scalar-relativistic MP2 run on isolated neutral Be–S atom pair, pair energy minus the sum of the isolated-atom energies, lowest state found (remark: not checked against measurements) finished: interaction energy (1.4 Å apart) = -0.929 eV, interaction energy (1.5 Å apart) = -2.469 eV
PBEsol run on anatase TiO2 with 4 Ti replaced by Hf in a supercell of 8 formula units, P21, one SQS relaxed to σij = 0, ideal anatase frame with a ≤ b, single domain, 0 K, constant strain (remark: the same calculation in r2SCAN+rVV10 missed its lab check; the cell is polar, so this may be a frozen ferroelectric's response) finished: mean static permittivity = 40.6, static permittivity along a = 49.8, static permittivity along b = 49.8, static permittivity along c = 22.1
r2SCAN+rVV10 run on amorphous HfO2 with 6.7 OH per nm², reaction O-[C4H12NSi]* + HfCpCl3 → O-Hf(C5H5)Cl2* + [C4H12NSi]Cl (HfCpCl3 = trichloro(cyclopentadienyl)hafnium) at a full inhibitor layer of bis(dimethylamino)dimethylsilane (bound by SiMe2(NMe2)2 + H* → SiC4H12N* + C2H7N; 1.7 per nm²), 1.19 nm² cell (remark: an unconfirmed saddle; one patch of a glass that a learned potential made) finished: Bader charge of the reacting O atom at the transition state = -1.37 e, Bader charge of the reacting Si atom at the transition state = 2.95 e, Bader charge of the reacting Hf atom at the transition state = 2.41 e, Bader charge of the reacting Cl atom at the transition state = -0.73 e
PBE0-D3(BJ)//ωB97X-D3(BJ) run on polar dissociation of an isolated MoHF5 molecule by electron impact to isomerized MoHF4⁺ and F⁻ (remark: not checked against measurements; lacks the spin-orbit correction) finished: thermochemical threshold energy at 0 K = 9.43 eV
harmonic transition-state theory on r2SCAN+rVV10//rev-vdW-DF2 run on the reaction CoCp(CO)* → Co(CO)* + (Cp)* on Co/Si-terminated CoSi(100) (remark: the same calculation in rev-vdW-DF2 missed its lab check on barriers; the slab's lower magnetic state isn't used) finished: log10 of the forward rate constant in s⁻¹ (200 °C) = -1.1, log10 of the forward rate constant in s⁻¹ (300 °C) = 1.5, log10 of the forward rate constant in s⁻¹ (400 °C) = 3.3
HSE06-D3(BJ)//r2SCAN+rVV10 run on amorphous Si2N2O with 1.7 NH2, 3.4 OH and 3.4 NH per nm², reaction N-H* + AsH3 → N-AsH2* + H2, 1.18 nm² cell (remark: r2SCAN+rVV10 missed its lab check on barriers; its edge-sharing tetrahedra may be unusually reactive; one patch of a glass that a learned potential made; the slab has a lower form) finished: activation barrier (from the adsorbed state) = 2.23 eV, transition-state energy (relative to the separated reactants) = 1.84 eV
ωB97M-V//ωB97X-D3(BJ) run on gas-phase dissociation Zn(vinyl)2⁻ → Zn(vinyl) + C2H3⁻ (remark: not checked against measurements; the ion is at best metastable) finished: dissociation energy at 0 K = 2.48 eV
transition-state theory on HSE06-D3(BJ)//r2SCAN+rVV10 run on amorphous SiO2 with 4.1 OH/nm², reaction O-H* + HfCl4 → O-HfCl3* + HCl at a full inhibitor layer of CF3COOH (bound by CF3COOH + OH* → C2O2F3* + H2O; 3.4 per nm²), A = 1.45 nm², P = 10 Pa (remark: not checked against measurements; one patch of a glass that a learned potential made; the slab has a lower form; with estimated vibrations) finished: log10 of the net rate per site in s⁻¹, ignoring competing reactions (150 °C) = -10.7, log10 of the net rate per site in s⁻¹, ignoring competing reactions (250 °C) = -8.8, log10 of the net rate per site in s⁻¹, ignoring competing reactions (350 °C) = -7.5